DFT results

1. D023 ZrAl3 [I4/mmm], neutral Al vacancy (site 3 of 3), 40-atom cell: r²SCAN average nearest-neighbor outward relaxation at the defect site -0.008 Å, maximum atomic displacement in the host lattice 0.052 Å
2. ordered Hf0.25Ti0.75O2 [Cmmm], V_O⁰ defect (site 3 of 3), periodic cell with 24 atoms: GGA-PBEsol average nearest-neighbor outward relaxation at the defect site 0.378 Å, maximum atomic displacement in the host lattice 0.443 Å
3. ordered NbAs0.5P0.5 [Cc], V_P⁰ defect (site 1 of 2), periodic cell with 32 atoms: r²SCAN average nearest-neighbor outward relaxation at the defect site 0.029 Å, maximum atomic displacement in the host lattice 0.052 Å
4. CdZn2O3 [P6_3mc], V_O⁰ defect (next to 1 Cd and 3 Zn), periodic cell with 36 atoms: GGA-PBEsol average nearest-neighbor outward relaxation at the defect site -0.158 Å, maximum atomic displacement in the host lattice 0.478 Å
5. TaSbO5 [C2/m], V_Ta⁰ defect, periodic cell with 28 atoms: GGA-PBE average nearest-neighbor outward relaxation at the defect site 0.079 Å, maximum atomic displacement in the host lattice 0.465 Å
6. LiNbO3-type lithium tantalate, V_O⁰ defect, periodic cell with 40 atoms: GGA-PBEsol average nearest-neighbor outward relaxation at the defect site 0.022 Å, maximum atomic displacement in the host lattice 0.114 Å
7. TaSi4C5 [P3m1], neutral C vacancy (site 1 of 5), 40-atom cell: GGA-PBE average nearest-neighbor outward relaxation at the defect site -0.169 Å, maximum atomic displacement in the host lattice 0.195 Å
8. ordered Sn0.5Ge0.5O2 [Pmn2_1], V_O⁰ defect (next to 3 Sn), periodic cell with 24 atoms: GGA-PBE average nearest-neighbor outward relaxation at the defect site -0.015 Å, maximum atomic displacement in the host lattice 0.143 Å
9. CdZnSeTe [P3m1], V_Se⁰ defect, periodic cell with 36 atoms: GGA-PBE average nearest-neighbor outward relaxation at the defect site -0.287 Å, maximum atomic displacement in the host lattice 0.692 Å
10. Bi2Sb2Te5Se [P1], V_Bi⁰ defect (next to 2 Se and 4 Te), periodic cell with 30 atoms: GGA-PBE average nearest-neighbor outward relaxation at the defect site 0.178 Å, maximum atomic displacement in the host lattice 0.697 Å
11. wolframite-type indium vanadate [P2/c], neutral vanadium on the indium site, periodic cell with 24 atoms: GGA-PBE average nearest-neighbor outward relaxation at the defect site -0.187 Å, maximum atomic displacement in the host lattice 0.332 Å
12. Ti3PtSi4 [Pm], V_Ti⁰ defect (site 2 of 3), periodic cell with 32 atoms: GGA-PBEsol average nearest-neighbor outward relaxation at the defect site -0.091 Å, maximum atomic displacement in the host lattice 0.166 Å